DFT results

At the transition-state theory on r2SCAN+rVV10 level, one triplet O2 molecule in a-Al₃O₃N (at one cell's bottleneck, centred 1.4 Å from the nearest atom of the undisturbed glass, closest contact O to Al 2.03 Å) (remark: not checked against measurements; a learned potential made the glass; bonds of the glass change; the search can miss sites where the gas takes an electron or reacts; for the intact gas, which may also react with the glass; the gas reacts beyond the saddle; the gas is partly an ion, which semilocal DFT favours; some of the gas's spin passes to the glass; uncertain by an order of magnitude or more; a real film may be far more permeable) shows a log10 of that cell's dilute-gas permeability in mol/(m s Pa) at 25 °C of -87.2, a log10 of that cell's dilute-gas permeability in mol/(m s Pa) at 200 °C of -60.8 and a log10 of that cell's dilute-gas permeability in mol/(m s Pa) at 400 °C of -47.4.
According to DFT (PBEsol), the band of the Si-O stretch of OH bonded to Si (mixed with the motion of the slab's own bonds; bend of OH bonded to Si; 2 modes per cell) at the reacting site before the step O-SiMe3* + InMe3 → O-InMe2* + SiMe4 (earlier: SiMe3(NMe2) binds at O-H and loses NMe2 as HNMe2) on (101) surface of α-cristobalite SiO₂ with 4.9 Q³ silanols/nm² (1.6 nm² cell) has an average length of the bonds undergoing the stretching vibration of 1.634 Å.
According to r2SCAN-D4/SMD//B3LYP-D4, the aqueous oxidation of the Si-Si bond of SiH3-SiH3 (a cluster model of silicon) by H2O2 with HCl (3 further explicit waters, etchant at 1 mol/L, its parts already together, multistep oxidation) (remark: this method missed its lab check; the change with temperature is unreliable; the vibrations don't confirm a saddle) has a log10 of the Eyring rate constant per bond (s⁻¹) at 80 °C and 1 M preassociated etchant of -7.7.
According to HSE06 hybrid DFT, the complex formed by silicon on the aluminum site and yttrium on the aluminum site in AlN (charge 0, spin 1/2, about C1 symmetry, nucleus: Si with 4 N at 1.76 to 1.87 Å, part of the defect and with the most spin) (remark: the isotropic part lacks core polarization) has a ²⁹Si A-tensor principal component of least magnitude of -66.6 MHz, a ²⁹Si principal hyperfine coupling constant (intermediate in magnitude) of -66.7 MHz and a ²⁹Si principal hyperfine coupling constant of largest magnitude of -124 MHz.
According to LC-ωPBE-D3(BJ)/SMD//B3LYP-D4, the wet-etch step in which aqueous H₂O₂ breaks the In-O bond of the In₂O₃ cluster model In(OH)F(H₂O)-OIn(OH)₂(H₂O) while keeping its own O-O bond (3 further explicit waters, etchant at 1 mol/L, a path on which the metal first binds the new group) (remark: this method missed its lab check; includes the metal's uptake of water; the metal may hold too few waters; forms with a further bridge, which can be much lower, were left out) has a free energy of the pre-reaction complex with respect to the isolated reactants at 25 °C of -54.6 kJ/mol, a first transition-state free energy referenced to the reactants at infinite separation (indium–oxygen bond formation, 25 °C) of -32.4 kJ/mol, a relative free energy of the pre-cleavage intermediate carrying a new non-aqua ligand on the metal (25 °C, sum of isolated reactants set to zero) of -53.6 kJ/mol, a Gibbs free energy of TS2 (In–O bond cleavage) relative to the separated reactants at 25 °C of -12.7 kJ/mol and a relative Gibbs energy of the post-reaction complex (25 °C, separated reactants as zero) of -26.8 kJ/mol.
At the HSE06-D3(BJ)//r2SCAN+rVV10 level, the etch step *GaF + HF(g) → *GaF-F + H (on 1 O), where F is shared with In (HF splitting its H-F bond; once the site has reacted with 1 HF) on bare amorphous InGaZnO4 (at a site with one Ga that starts bonded to O at 1.87, O at 1.89, O at 1.90, O at 1.94 and F at 2.20 Å, 1.16 nm² cell) (remark: not checked against measurements; one patch of a glass that a learned potential made; the reference surface relaxed to a lower form) shows an E_ads = E(surface + reactant) − E(surface) − E(reactant) of -0.61 eV.
At the r2SCAN meta-GGA level, palladium on the niobium site in rhombohedral LiNbO₃ in R3c, #161 shows a palladium Bader net charge at a total defect charge of +2 of 1.71 e, a palladium Bader net charge at a total defect charge of +1 of 1.68 e, a palladium Bader net charge at a total defect charge of -1 of 1.58 e, a palladium Bader net charge at a total defect charge of -2 of 1.38 e, a palladium Bader net charge at a total defect charge of -3 of 1.17 e and a palladium Bader net charge at a total defect charge of -4 of 0.91 e.
At the HISS + transition-state theory with a kT/h prefactor level, missing N atom near the interface of an Al₂SiO₅ film on GaN(0001) (6.2 Å into the GaN from interface 2, the N face, (000-1), of GaN against Al2SiO5, total charge +2, reaction: H in the N vacancy → the vacancy + H on a nearby anion) (remark: one path at one site in one model; not checked against measurements) shows a log10(k_forward [s⁻¹]), ZPE included, at 125 °C of -19.8 and a log10(k_forward [s⁻¹]), ZPE included, at 400 °C of -6.2.
At the r2SCAN+rVV10 level, a gain peak (mostly the N-H stretch of weakly hydrogen-bonded NH bonded to two Hf and Si) in the infrared difference spectrum (after less before, reacting groups only, field normal to the surface, 20 cm-1 line width) of the step N-H* + SiMe3(NMe2) → N-SiMe3* + HNMe2 on aminated monoclinic HfO₂(001) with 3.8 bridging NH₂ and 3.8 bridging OH per nm² (1.1 nm² cell) (remark: such values missed their lab check in r2SCAN+rVV10; the product may have lower forms) shows a vibrational frequency in the harmonic approximation of 3393 cm⁻¹.
At the r2SCAN meta-GGA level, interstitial O₂ in a-InGaZnO with In:Ga:Zn = 2:1:2 (charge -2, as a peroxide ion, with O bonded to Zn at 2.04 Å, Ga at 2.09 Å, Ga at 2.22 Å, and O bonded to Zn at 1.95 Å, Zn at 2.06 Å) (remark: a learned potential made the glass) shows a r(O–O) of 1.472 Å, a highest defect-mode frequency in the harmonic, fixed-host approximation of 880 cm⁻¹ and a ⟨q_Bader⟩ of those O atoms of -0.72 e.
At the HSE06 hybrid DFT level, an O vacancy near the nitrided SiO₂/4H-SiC interface (polar faces) (0.6 Å into the amorphous SiO2 from interface 2, the C face, (000-1), of 4H-SiC against nitrided SiO2, total charge 0, reaction: Si-C + H2 → Si-H + H-C) (remark: one path at one site in one model; not checked against measurements) shows a reverse activation energy of 2.53 eV.
At the PBEsol on r2SCAN geometries level, osmium impurity atoms dissolved in Ru₂Al₃ in I4/mmm, #139 (rich limits set by the pure elements or spontaneous vacancies, ignoring other compounds) (remark: the same calculation in r2SCAN missed its lab check; this route is in doubt) shows an equilibrium activation energy Q for diffusion via Ru vacancies in the Ru-rich limit, measured from its lowest-energy site of 5.48 eV, an equilibrium activation energy for diffusion by the Al vacancy mechanism, relative to its most stable site (Ru-rich limit) of 3.33 eV, an equilibrium activation energy for diffusion by the Ru vacancy mechanism, relative to its most stable site (Al-rich limit) of 3.80 eV and an equilibrium activation energy Q for diffusion via Al vacancies in the Al-rich limit, measured from its lowest-energy site of 7.24 eV.
At the r2SCAN+rVV10 level, the band of the antisymmetric Si-N stretch of NH bonded to two Si (2 modes per cell) at the reacting site before the step N-H* + HfBr4 → N-HfBr3* + HBr on β-Si₃N₄(0001) (NH₂: 6.0 nm⁻², NH: 6.0 nm⁻²) (1.5 nm² cell) shows an average length of the bonds undergoing the stretching vibration of 1.709 Å and a bond-parallel Cartesian force constant k∥ between the two bonded atoms of 20.4 eV/Å².
At the LC-ωPBE-D3(BJ)/SMD//B3LYP-D4 level, HF₂⁻ attack on a Sc(OH)F(H₂O)-NHSc(OH)₂(H₂O) cluster representing ScN with Sc–N bond rupture in aqueous medium (3 further explicit waters, etchant at 1 mol/L, a path on which the metal first binds the new group) (remark: this method missed its lab check; the metal has fewer neighbors than in many solids, so may react far more easily than its film; the metal may hold too few waters; ωB97M-V's barriers on metals are below measured ones; forms with a further bridge, which can be much lower, were left out) shows a ΔG‡(25 °C, largest rise from reactants or any earlier minimum) of 48.7 kJ/mol and a log₁₀(k_TST/s⁻¹) per bond (25 °C, [etchant] = 1 M) of 4.3.
At the DFT-LDA level, a parallel bilayer of GaSe-type AlS on HfS2 sliding from AbC AbbA to AbC BccB stacking (sites lettered from the bottom, anions in capitals, strained to a common lattice) (remark: not checked against measurements) shows a peak interlayer shear stress (out of AbC AbbA stacking) of 445 MPa.
According to PBEsol on r2SCAN geometries, P on W's site in amorphous W2N (mean over sites) (remark: not checked against measurements; a learned potential made the glass; some hops differ from the host atom's; sites were chosen for an easy hop of the host's atom) has a binding energy to a neighboring W vacancy (positive = attractive) of 0.16 eV.